| Crystal | Symmetry | System | Method | Remark | Result |
|---|---|---|---|---|---|
| MgSr2TeO6 | R-3 | - | r²SCAN | - | volume per atom 12.4 A^3/atom |
| POBr3 | R3m | - | r²SCAN+rVV10 | - | Br EFG Vzz 67.01 10²¹ V/m²; ηQ(Br) 0.08; ⁷⁹Br NQR frequency 250.4 MHz; ⁷⁹Br nuclear quadrupole coupling constant 500.2 MHz |
| Lu2SnC | P63/mmc | element: Sn | PBEsol, harmonic | - | Sn RMS thermal displacement per Cartesian direction at 298 K from PBEsol 0.144 Å |
| Ba5Ca3Nb9O27 | Cm | - | r²SCAN | - | calculated density 5.52 g/cm³; signed distance to the hull of all other phases (positive above) 73 meV atom⁻¹; cohesive energy (E_coh) 6.49 eV/atom; DOS at EF 0.04 per eV per atom |
| MgHg2ZnS4 | Pc | - | at 0 K, r²SCAN | - | max. clamped EO coefficient rij 6.83 pm/V; clamped n³r/ε in the optimal direction (ε parallel to the applied field) 8.14 pm/V; maximum clamped electro-optic figure of merit n³r 104.5 pm/V |
| In7Ni2Lu | I4/mmm | - | r²SCAN | - | flat-surface absorptance averaged over the solar spectrum 35 %; Q_LSP (−ε′/ε″) at 633 nm 0.38; spectral reflectance at 633 nm 64 %; visible light transmittance of a film 10 nm thick 19 %; polarization contrast in reflectance at 633 nm 11 points; avg. imaginary dielectric constant from band-to-band transitions (800–2500 nm) 38.4 |
| Bi4SnCd3Na2 | Cm | no spin | r²SCAN | - | volume per atom 31.6 A^3/atom |
| ThTe4 | P4/nmm | - | rev-vdW-DF2 | - | E_form -0.72 eV/atom |
| Be7Os2LiSi2 | P3m1 | - | r²SCAN | - | r2SCAN logarithmically averaged phonon energy ħω_log 36.3 meV; clean-limit London penetration depth (r2SCAN) 77 nm; ξ_clean (r²SCAN) 66 nm; superconducting gap variation over the Fermi surface (r2SCAN) 31 %; r2SCAN product λ⟨ω²⟩ of EPC constant and mean square phonon frequency 1442 meV² |
| TlKCl4 | I41/a | - | r²SCAN+rVV10 | - | calculated density 3.62 g/cm³; signed distance to the hull of all other phases (positive above) -4 meV atom⁻¹; cohesive energy (E_coh) 2.84 eV/atom |
| CoMoNb | Fmmm | - | PBEsol with the coupling to phonons | - | Sommerfeld constant γ 12.06 mJ/(mol K²) |
| TiPd2Te2 | I-42d | - | PBEsol | - | E_form -0.57 eV/atom |
| RhYH3 | Cmcm | - | r²SCAN | - | volume per atom 10.0 A^3/atom |
| Hg2MgSe2S | Cmc21 | - | PBE | - | calculated density 6.09 g/cm³; signed distance to the hull of all other phases (positive above) 61 meV atom⁻¹; cohesive energy (E_coh) 2.26 eV/atom |
| AlPN2 | Cc | - | r²SCAN | - | calculated density 2.75 g/cm³; signed distance to the hull of all other phases (positive above) 116 meV atom⁻¹; cohesive energy (E_coh) 5.01 eV/atom |
| Pb2CaAs2 | R-3m | - | HSE06 with spin-orbit coupling | - | HSE06+SOC band gap 0.08 eV; E_inv (HSE06, negative for inverted bands) -0.35 eV; topologically nontrivial band gap calculated with HSE06 0.08 eV |
| Al2RhOs | Fm-3m | - | r²SCAN | - | phonon-limited resistivity at 300 K along the most conductive direction (r2SCAN) 2.56 uOhm cm; r2SCAN electrical resistivity anisotropy ratio (max/min) 1; phonon-limited resistivity at 77 K from the Ziman formula (r2SCAN) 0.31 uOhm cm; phonon-limited temperature coefficient of resistivity α (r2SCAN, 300 K) 0.39 % per K; Drude mean free time of electrons at 300 K from the r2SCAN functional 40.0 fs; Drude plasma frequency calculated with r2SCAN 6.92 eV |
| KIO3 | Pnma | - | a learned potential, harmonic, on a structure that the potential relaxed and DFT didn't | - | frequency of the softest zone-centre optic mode with a machine-learning interatomic potential (negative when imaginary) -29 cm⁻¹; ML-potential frequency of the top Gamma-point phonon excluding the LO shift 821 cm⁻¹; phonon ω_min over cell-doubling q (ML potential, < 0 if imaginary) 20 cm⁻¹; imaginary soft-mode frequency from an ML potential (most negative value, 0 if none) -29 cm⁻¹; maximum phonon frequency (machine-learning potential) 844 cm⁻¹ |
| BiPdS | P213 | - | r²SCAN | - | calculated density 9.03 g/cm³; signed distance to the hull of all other phases (positive above) -5 meV atom⁻¹; cohesive energy (E_coh) 3.51 eV/atom; DOS at EF 0.34 per eV per atom |
| SnCdGeS4 | I-4 | - | r²SCAN, of the electrons alone, at long wavelengths | - | refractive index anisotropy (Δn) 0.022; refractive index n 2.928 |
| Cu2As3P | P-1 | - | r²SCAN | - | εs 18.3 |
| SnICl | Pnma | - | r²SCAN+rVV10 with independent particles and HSE06's gap | - | high-frequency dielectric constant ε∞ in the independent-particle approximation 6.20; Abbe number 9.4; polarization-dependent absorption edge shift 0.18 eV; theoretical maximum solar cell efficiency for a film 500 nm thick 2.9 %; optical absorption coefficient α at 589 nm 0.00 per μm |
| MgPtSi | Pnma | - | r²SCAN | - | volume per atom 16.0 A^3/atom |
| HfLaSbO6 | P312 | - | a calculation of effective masses (r²SCAN on HSE06's structure, without spin-orbit coupling) | - | mean hole effective mass mh* 7.85 m0; electron DOS mass 0.57 m0; smallest principal value of the conduction-band effective mass tensor 0.53 m0; heaviest principal electron mass 0.73 m0; vertical energy gap from the conduction band edge to the next band up 1.61 eV; m*_DOS,h 19.34 m0 |
| BaSeO4 | I41/a | - | PBEsol, Reuss's bound at 300 K | - | bulk modulus in the Reuss approximation at 300 K calculated with the PBEsol functional 60.5 GPa |
| ThHfN2 | R-3m | - | r²SCAN, for the best-conducting or the mean polarisation | above a zero of ε1 at 0.70 eV that is too damped to count | ħω_p of the lowest plasmon (most conductive polarisation or polarisation average) 2.76 eV |
| PtCs2Se2 | Immm | - | r²SCAN+rVV10 | - | E_form -1.09 eV/atom |
| Na2CO3 | Cc | - | HSE06 | - | computed bandgap energy 6.19 eV |
| RbSiH3 | P21/m | - | r²SCAN+rVV10 | - | calculated density 2.20 g/cm³; signed distance to the hull of all other phases (positive above) 50 meV atom⁻¹; cohesive energy (E_coh) 2.73 eV/atom |
| CdTlCl3 | Pnma | - | r²SCAN+rVV10 | - | εs 12.6 |
| BiMnTe2I | P3m1 | - | HSE06 | - | computed direct band gap 1.93 eV |
| Mg2AlSi3 | P4/mmm | - | PBEsol | - | total magnetic moment per atom 0.00 Bohr magnetons per atom |